Calculated properties

Task: estimate the r2SCAN+rVV10 result for [Al(NMe2)3]2 adsorbed on bare Cu(111) (non-dissociative adsorption, θ = 0.67 nm⁻²).
Answer: shortest N-Cu bond length between adsorbate and surface 2.24 Å, largest Δd(Al-N) on adsorption 0.089 Å and largest Δd(C-N) on adsorption 0.031 Å